1. non-crystalline In–Ga–Zn oxide with [In]:[Ga]:[Zn] = 2:1:2, O atom (bonded to 3 In and 1 Zn; 3.07 Å from the defect) at interstitial H (charge -1; as a hydroxyl; nearest metals In at 2.6 Å, Zn at 2.6 Å, Zn at 2.6 Å, In at 2.7 Å and In at 2.8 Å): DFT-r2SCAN (remark: such values missed their lab check; a learned potential made the glass; it may ionize in a larger cell; metals trap two of the electrons, and in HSE06 such forms are almost never as stable as charge +1) quadrupole coupling C_Q of ¹⁷O -2.63 MHz, field-gradient asymmetry η 0.14
2. non-crystalline In–Ga–Zn oxide with [In]:[Ga]:[Zn] = 2:3:1, O atom (bonded to 2 In and 1 Ga at 1.84 to 2.15 Å), defect-free, quenched sample 7: LAK on r2SCAN geometries (remark: such values missed their lab check; a learned potential made the glass) quadrupole coupling C_Q of ¹⁷O 4.66 MHz
3. non-crystalline In–Ga–Zn oxide with [In]:[Ga]:[Zn] = 1:4:1, O atom (bonded to 3 Ga; to 2 Ga without the defect; 2.34 Å from the defect) at interstitial H (charge -1; as H on metal; nearest metals Ga at 1.6 Å, Ga at 1.6 Å, Ga at 2.5 Å, Ga at 3.1 Å and Ga at 3.3 Å): DFT-r2SCAN (remark: such values missed their lab check; a learned potential made the glass; usually not the lowest form at this charge; includes a lasting rearrangement of the glass) quadrupole coupling C_Q of ¹⁷O 3.98 MHz, field-gradient asymmetry η 0.54
4. amorphous indium zinc oxide with an atomic In:Zn ratio of 1:2, O atom (bonded to 2 In and 2 Zn at 1.92 to 2.33 Å), defect-free, quenched sample 5: r2SCAN with semicore states (remark: such values missed their lab check; a learned potential made the glass) quadrupole coupling C_Q of ¹⁷O -2.69 MHz
5. amorphous In-Ga oxide (In:Ga = 1:1), O atom (bonded to 3 Ga at 1.86 to 1.91 Å), defect-free, quenched sample 8: LAK on r2SCAN geometries (remark: such values missed their lab check; a learned potential made the glass) quadrupole coupling C_Q of ¹⁷O 6.12 MHz
6. amorphous InGaZnO₄ cooled from the melt at 3 K/ps, O atom (bonded to 1 In, 1 Ga and 1 Zn; 3.00 Å from the defect) at an O vacancy holding one H (charge -1; as H on metal; the missing O was bonded to 1 In, 1 Ga and 2 Zn; nearest metals Zn at 1.3 Å, Ga at 1.9 Å, Zn at 1.9 Å, In at 2.6 Å and Ga at 3.2 Å): DFT-r2SCAN (remark: such values missed their lab check; a learned potential made the glass; it may ionize in a larger cell; metals trap two of the electrons, and in HSE06 such forms are almost never as stable as charge +1) quadrupole coupling C_Q of ¹⁷O 3.74 MHz, field-gradient asymmetry η 0.30
7. non-crystalline In–Ga–Zn oxide with [In]:[Ga]:[Zn] = 5:1:3, O atom (bonded to 3 In and 1 Zn; 2.60 Å from the defect) at an O vacancy with one H 3.7 Å away (charge +1; as H on metal; the missing O was bonded to 3 In and 1 Zn; the metals nearest to the vacant site are Zn at 1.6 Å, In at 2.1 Å, In at 2.6 Å, Zn at 3.0 Å and In at 3.0 Å): HSE06 on r2SCAN geometries (remark: such values missed their lab check; a learned potential made the glass) quadrupole coupling C_Q of ¹⁷O 2.35 MHz
8. non-crystalline In–Ga–Zn oxide with [In]:[Ga]:[Zn] = 3:2:1, O atom (bonded to 3 In at 2.07 to 2.12 Å), defect-free, quenched sample 3: r2SCAN with semicore states (remark: such values missed their lab check; a learned potential made the glass) quadrupole coupling C_Q of ¹⁷O 5.71 MHz
9. amorphous gallium zinc oxide with an atomic Ga:Zn ratio of 1:1, O atom (bonded to 1 Ga and 3 Zn; 3.28 Å from the defect) at interstitial H (charge -1; as a hydroxyl; nearest metals Zn at 2.5 Å, Ga at 2.5 Å, Zn at 2.5 Å, Ga at 2.6 Å and Ga at 3.0 Å): HSE06 on r2SCAN geometries (remark: such values missed their lab check; a learned potential made the glass; metals trap two of the electrons; includes a lasting rearrangement of the glass) quadrupole coupling C_Q of ¹⁷O -1.30 MHz
10. amorphous indium gallium oxide with an atomic In:Ga ratio of 2:1, O atom (bonded to 1 In and 2 Ga; 3.57 Å from the defect) at interstitial H (charge +1; as a hydroxyl; nearest metals In at 2.3 Å, In at 2.6 Å, In at 2.7 Å, In at 2.7 Å and Ga at 3.0 Å): HSE06 on r2SCAN geometries (remark: such values missed their lab check; a learned potential made the glass) quadrupole coupling C_Q of ¹⁷O 4.95 MHz
11. amorphous indium zinc oxide with an atomic In:Zn ratio of 2:1, O atom (bonded to 2 In and 1 Zn; 3.30 Å from the defect) at interstitial H (charge +1; as a hydroxyl; nearest metals In at 2.7 Å, In at 2.8 Å, Zn at 2.8 Å, In at 2.9 Å and In at 3.1 Å): DFT-r2SCAN (remark: such values missed their lab check; a learned potential made the glass) quadrupole coupling C_Q of ¹⁷O 4.54 MHz, field-gradient asymmetry η 0.14
12. amorphous gallium zinc oxide with an atomic Ga:Zn ratio of 2:1, O atom (bonded to 1 Ga and 2 Zn; 3.27 Å from the defect) at an O vacancy (charge 0; the missing O was bonded to 3 Ga; nearest metals Ga at 1.5 Å, Ga at 1.9 Å, Ga at 2.2 Å, Ga at 3.1 Å and Zn at 3.4 Å): DFT-r2SCAN (remark: such values missed their lab check; a learned potential made the glass; includes a lasting rearrangement of the glass) quadrupole coupling C_Q of ¹⁷O 4.42 MHz, field-gradient asymmetry η 0.49